Simulation summary

r2SCAN+rVV10 predicts that NiCuBa2O4 (C2/m) (-3% biaxial strain parallel to (001), zero out-of-plane strain) has a magnetization M of 0.1 μ_B/atom.
HSE06 predicts that MnZn12 (Im-3) (on the lattice of MnAl12) has a magnetization M of 0.3 μ_B/atom.
HSE12s predicts that NiCo2In3 (P4/mmm) has a magnetization M of 0.6 μ_B/atom.
PBEsol predicts that KLu2FeO6 (R-3) has a magnetization M of 0.3 μ_B/atom.